Simulation summary

PET-OMAD-S (machine-learned potential) run on rhombohedral copper indium gold sulfide Cu6InAuS4 (R-3, #148) finished: formation energy = 0.01 eV/atom